Within HISS, a regular As-As bond with added Cl near the interface of Al2O3 on As-terminated In0.5Ga0.5As(001) (1.2 Å into the In0.5Ga0.5As from interface 1, the upper As-terminated (001) face of In0.5Ga0.5As against Al2O3) (remark: one site in one model; the passivant doesn't stay bonded at the defect; includes a wider rearrangement of the stack; not checked against measurements) is found to have a detachment energy of chlorine as a free atom, with the charge state staying at 0 of 3.02 eV, a binding energy relative to an isolated Cl atom (positive if bound) with the Fermi level at the valence band maximum of In₀.₅Ga₀.₅As of 2.96 eV, an energy released on binding a free Cl atom with the Fermi level in the middle of the In₀.₅Ga₀.₅As band gap of 3.17 eV and an Eb vs. free Cl atom (EF = Ec of In₀.₅Ga₀.₅As, > 0 if bound) of 3.58 eV.
Within HSE06, the Cl-decorated N vacancy close to the interface of Si₃N₄ on Si(001) (0.1 Å into the Si from interface 1) (remark: one site in one model; the defect moves or rebonds away from this site; includes a wider rearrangement of the stack; not checked against measurements) is found to have a detachment energy of chlorine as a free atom, with the charge state staying at 0 of 3.73 eV, a chlorine binding energy referenced to the free atom for a Fermi level in the middle of the silicon band gap (positive when bound) of 3.73 eV and a dissociation energy to release a free Cl atom with the Fermi level at the CBM of Si (positive if bound) of 3.41 eV.
an O vacancy with added Cl near the interface of amorphous HfO2 on amorphous SiO2 (5.5 Å into the amorphous HfO2 from interface 1) was studied in HISS (remark: one site in one model; not checked against measurements), where its detachment energy of chlorine as a free atom, with the charge state staying at +1 equals 4.15 eV and its detachment energy of chlorine as a free atom, with the charge state staying at 0 equals 3.57 eV.
Within r²SCAN, a Si dangling bond (backed by two Si and one Ge, a model of the Pb1 centre) with added Cl near the interface of SiO₂ on biaxially strained Si₀.₇₅Ge₀.₂₅(001) (in-plane lattice constant of Si) (1.0 Å into the Si0.75Ge0.25 from interface 1) (remark: one site in one model; the site was built around H, so may be tight; a lower structure may be missing; its depth differs with its charge; not checked against measurements) is found to have a detachment energy of chlorine as a free atom, with the charge state staying at 0 of 3.20 eV, a binding energy relative to an isolated Cl atom (positive if bound) with the Fermi level at the valence band maximum of Si₀.₇₅Ge₀.₂₅ of 3.20 eV, an energy released on binding a free Cl atom with the Fermi level in the middle of the Si₀.₇₅Ge₀.₂₅ band gap of 3.20 eV and an Eb vs. free Cl atom (EF = Ec of Si₀.₇₅Ge₀.₂₅, > 0 if bound) of 3.19 eV.
Within HISS, a near-interface C dangling bond (three C–Si back bonds) in Al₂O₃/4H-SiC(0001) after Cl addition (1.1 Å into the 4H-SiC from interface 2, the C face, (000-1), of 4H-SiC against Al2O3) (remark: one site in one model; the site was built around H, so may be tight; a lower structure may be missing; the passivant doesn't stay bonded at the defect; the defect moves or rebonds away from this site; its depth differs with its charge; not checked against measurements) is found to have a detachment energy of chlorine as a free atom, with the charge state staying at -1 of 1.32 eV, a Cl binding energy relative to the gas-phase atom (positive when bound, EF midway between the VBM and CBM of 4H-SiC) of 1.32 eV and an energy gain on capture of a neutral Cl atom from vacuum (Fermi level at the 4H-SiC conduction-band minimum, positive if exothermic) of 2.96 eV.